DFT results

compound	case	method	remark	Cl 2p3/2 core-level binding energy (CLBE, from the surface's pre-adsorption vacuum level, aligned to one measured peak) [eV]
HfO₂(-111) (monoclinic, hydroxylated, 2.3 terminal OH nm⁻² + 2.3 bridging OH nm⁻²)	Cl atom (bonded to Sn, and to Hf of the surface; Cl-Sn 2.57 Å, Cl-surface Hf 2.64 Å) of intact adsorbed SnCl4, areal coverage of 0.76 per square nanometer	PBEsol ΔSCF on r²SCAN+rVV10 geometries	its lab check passed, but had no case like this; a bond of the surface opens	204.03
bare (100)-oriented germanium surface with asymmetric dimers in a primitive (2×2) pattern	Cl atom (bonded to Ge of the surface) of the adsorbed product of the step AlCl3 → AlCl2* + Cl*, areal coverage of 0.78 per square nanometer	HSE06 ΔSCF on r²SCAN+rVV10 geometries	its lab check passed, but had no case like this; the product may have lower forms	202.99